First-principles data

At the r2SCAN+rVV10 level, a rock-salt MgO(100)/hexagonal WN(10-10) junction (remark: an idealized interface; this method failed its lab check) shows an ion-relaxed inverse interfacial capacitance C_i⁻¹ of -3.7 m²/F and an interface contribution to EOT (relaxed ions) of -1.3 Å.
According to r2SCAN+rVV10, a hexagonal AlN(10-10)/orthorhombic NiSi(011) junction (remark: an idealized interface; this method failed its lab check) has an ion-relaxed inverse interfacial capacitance C_i⁻¹ of -0.6 m²/F and an interface contribution to EOT (relaxed ions) of -0.2 Å.